First-principles data

At the DFT (r2SCAN) level, Ta3TiSc4N8 (R-3m, No. 166) shows an absorptive part of the interband relative permittivity at 0.5 eV of 48, an absorptive part of the interband relative permittivity at 0.75 eV of 11, an absorptive part of the interband relative permittivity at 1 eV of 5.9, an absorptive part of the interband relative permittivity at 1.25 eV of 29, an absorptive part of the interband relative permittivity at 1.5 eV of 15 and an absorptive part of the interband relative permittivity at 2 eV of 4.9. According to DFT (r2SCAN), ScMnCuSe3 (P2_1/m, No. 11) has a pressure derivative of the band gap of -21.4 meV/GPa, a calculated band-gap deformation potential dE_g/d ln V of 1.34 eV, a calculated logarithmic volume derivative of the minimum direct bandgap of 1.34 eV, a volume scaling exponent of the magnetic moment of 0.08 and a K of 62.7 GPa. According to DFT (r2SCAN), Y8GeP3S4 (R-3m, No. 166) has a mean energy of the filled phosphorus 3p states measured from the Fermi level of -3.29 eV, a S 3p electron count per atom (filled states) of 4.7 and a mean energy of the filled sulfur 3p states measured from the Fermi level of -5.09 eV. According to DFT (r2SCAN), Co3MnN (Pm-3m, No. 221) has a manganese site moment of 3.88 Bohr magnetons, a cobalt site moment of 1.46 Bohr magnetons and a nitrogen site moment of 0.16 Bohr magnetons. At the DFT (r2SCAN) level, Co2MnMo (Fm-3m, No. 225) shows a λ at the reflectance dip of 540 nm and a reflectance at the dip minimum of 59 %. According to r2SCAN+rVV10, C14H12CaN2O10 (P-1) has a valence-band separation E_v1 − E_v2 of 0.04 eV. According to DFT (r2SCAN), Sr3PtAg (Cmmm) has an electronic density of states at the Fermi level N(E_F) of 0.28 per eV per atom. According to DFT (r2SCAN), In2Rh3Se2 (R-3m, No. 166) has a real permittivity ε′ at 633 nm of 0.42 and an imaginary dielectric function ε_2(633 nm) of 14. According to hybrid DFT (HSE06), Ag6AsF12 (R-3, No. 148) has a calculated bandgap of 0.00 eV. According to r2SCAN+U, FeMgAs2O7 (P2_1/c, No. 14) has an electron effective mass for density of states calculations of 0.43 m0, a conduction-band effective DOS at 300 K of 7.1e+18 cm⁻³, an energy of the next same-spin conduction band above the lowest conduction band of 1.23 eV, a hole DOS effective mass of 22 m0, a N_v at 300 K of 2.6e+21 cm⁻³ and an energy separation to the next valence band of the same spin of 0.00 eV. At the DFT (r2SCAN) level, AuAg2F8 (C2/m, No. 12) shows an Ag 4d electron count per atom (filled states) of 9.4, a mean energy of the filled silver 4d states measured from the Fermi level of -2.11 eV, an Au 5d electron count per atom (filled states) of 8.1, a mean energy of the filled gold 5d states measured from the Fermi level of -5.59 eV, a F 2p electron count per atom (filled states) of 5.6 and a mean energy of the filled fluorine 2p states measured from the Fermi level of -3.65 eV. According to r2SCAN shifted to the HSE06 gap, W2GdCsO8 (P-3m1, No. 164) has a n_⊥c (λ = 589 nm) of 1.73 and a refractive index along the c axis at 589 nm of 1.76. At the hybrid DFT (HSE06) level, BeCdSe2 (Pna2_1, No. 33) shows a calculated bandgap of 2.82 eV. At the r2SCAN+rVV10 level, Ca3Na2Cl8 (C2/m, No. 12) shows a nearest-neighbour bond length d(Na–Cl) of 2.66 angstrom and a nearest-neighbour bond length d(Ca–Cl) of 2.68 angstrom. At the r2SCAN+rVV10 level, C16H14F2O3S (P1) shows a C 2p electron count per atom (filled states) of 2.7, an occupied C 2p band centre relative to the VBM of -5.06 eV, a H 1s electron count per atom (filled states) of 0.7, an occupied H 1s band centre relative to the VBM of -5.52 eV, an O 2p electron count per atom (filled states) of 4.5 and an occupied O 2p band centre relative to the VBM of -3.23 eV. At the DFT (r2SCAN) level, GdRbCs2F6 (Fm-3m, No. 225) shows a net magnetic moment μ of 0.70 μB/atom. According to DFT (r2SCAN), Zr4AuC2S (P-6m2) has an absorptive part of the interband relative permittivity at 3 eV of 11 and an absorptive part of the interband relative permittivity at 5 eV of 8.2. At the DFT (r2SCAN) level, Zr3Ir2AuAl3 (P-62m) shows an average Bader volume per Zr atom of 13.7 Å^3, an average Bader volume per Ir atom of 30.1 Å^3, an average Bader volume per Au atom of 31.2 Å^3 and an average Bader volume per Al atom of 9.1 Å^3. At the r2SCAN+rVV10 level, tin monoxide (I4/m, No. 87) shows an EFG tensor eigenvalue V_zz for Sn of -19.4 ×10²¹ V/m², an EFG asymmetry parameter η at the Sn site of 0.29, an EFG tensor eigenvalue V_zz for O of -7.91 ×10²¹ V/m², an EFG asymmetry parameter η at the O site of 0.19, an O quadrupolar coupling constant C_Q (absolute value) of 4.90 MHz and an O NQR frequency ν_NQR (highest line) of 1.46 MHz. According to r2SCAN+rVV10, PaAg2Cs2Te4 (C2/m, No. 12) has an EFG tensor eigenvalue V_zz for Cs of -4.70 ×10²¹ V/m², an EFG asymmetry parameter η at the Cs site of 0.09, a Cs quadrupolar coupling constant C_Q (absolute value) of 0.390 MHz, a Cs NQR frequency ν_NQR (highest line) of 0.084 MHz, an EFG tensor eigenvalue V_zz for Ag of 1.42 ×10²¹ V/m² and an EFG asymmetry parameter η at the Ag site of 0.95. At the hybrid DFT (HSE06) level, SnP3O9 (P312, No. 149) shows a calculated E_g^dir of 4.65 eV, a calculated band-gap energy (incl. SOC) of 4.65 eV and a calculated minimum vertical band gap in the presence of SOC of 4.65 eV. According to DFT (r2SCAN), CaSrBa2O4 (P2/m, No. 10) has a B/G of 1.83, a speed of sound (longitudinal) of 5.30 km s⁻¹, a S-wave velocity V_S of 2.98 km s⁻¹, an average elastic wave velocity v_m of 3.32 km s⁻¹, a Debye temperature (Θ_D) of 375 K and a lower limit of lattice thermal conductivity of 0.90 W/(m·K). At the DFT (r2SCAN) level, Ca2SiN2 (Cmce, No. 64) shows a shear modulus μ of 50.4 GPa, a Young's modulus of elasticity of 127 GPa, a Poisson ratio of 0.27, a density of 2.99 g/cc, a K of 90.2 GPa and an elastic anisotropy (universal index) of 0.93. According to DFT (r2SCAN), Ga4InAg3Ba2 (P-4m2, No. 115) has an absorptive part of the interband relative permittivity at 0.5 eV of 77, an absorptive part of the interband relative permittivity at 0.75 eV of 43, an absorptive part of the interband relative permittivity at 1 eV of 32, an absorptive part of the interband relative permittivity at 1.25 eV of 26, an absorptive part of the interband relative permittivity at 1.5 eV of 20 and an absorptive part of the interband relative permittivity at 2 eV of 14.